With PBE0-D3(BJ)//ωB97X-D3(BJ), we obtain for the gas-phase dissociation YCl2(NHMe) → YCl2 + NHMe (remark: not checked against measurements) a bond dissociation energy at 0 K of 3.88 eV.
With r2SCAN-D4//ωB97X-D3(BJ), we obtain for OsOCl → OsO + Cl (gas phase) (remark: not checked against measurements; a ground state's spin is unsure; lacks the spin-orbit correction) a bond dissociation energy at 0 K of 4.53 eV.
With ωB97M-V//ωB97X-D3(BJ), we obtain for the gas-phase dissociation GeF3I → GeF3 + I (remark: not checked against measurements) a bond dissociation energy at 0 K of 2.62 eV.
Calculations on the gas-phase dissociation Sn(OH)(OiPr) → Sn(OH) + OiPr with CCSD(T)//ωB97X-D3(BJ) (remark: not checked against measurements) yield a bond dissociation energy at 0 K of 3.72 eV.
Calculations on the gas-phase dissociation SiH2MeCl → SiH2Cl + CH3 with CCSD(T)//ωB97X-D3(BJ) (remark: not checked against measurements) yield a bond dissociation energy at 0 K of 3.87 eV.
With ωB97M-V//ωB97X-D3(BJ), we obtain for the gas-phase dissociation Fe(chd)(CO)2 → Fe(chd)(CO) + CO (chd: 1,3-cyclohexadiene) (remark: not checked against measurements; a ground state's spin is unsure; spin-contaminated) a bond dissociation energy at 0 K of 1.04 eV.
With ωB97M-V//ωB97X-D3(BJ), we obtain for the gas-phase dissociation SiMe3(nPr) → SiMe2(nPr) + CH3 (remark: not checked against measurements) a bond dissociation energy at 0 K of 4.04 eV.
Calculations on the gas-phase dissociation tBuCl → CH3CCl(CH2)CH3 + H (parent molecule: tert-butyl chloride) with r2SCAN-D4//ωB97X-D3(BJ) (remark: not checked against measurements) yield a bond dissociation energy at 0 K of 4.06 eV.